{"formula": "AgLiO₄S", "sg": "I4̄", "xc": "PBEsol+D3", "calculated E_gap [eV]": 2.73}
{"formula": "ZnTiO₃ (zinc metatitanate)", "sg": "P1̄", "case": "+1% (001) biaxial strain", "xc": "r2SCAN meta-GGA", "calculated E_gap [eV]": 3.64, "measured": "unstrained ZnTiO3 (R-3): band gap 3.1 eV"}
{"formula": "AgAlS₂ (silver aluminum sulfide)", "sg": "P3m1", "case": "-0.8% (112̄0) biaxial strain", "xc": "GLLB-SC", "calculated E_gap [eV]": 3.27, "measured": "unstrained AgAlS2 (chalcopyrite, I-42d): band gap 3.13 eV"}
{"formula": "Zr3TiF8", "sg": "R3m", "xc": "DD-PBE0", "calculated E_gap [eV]": 2.28}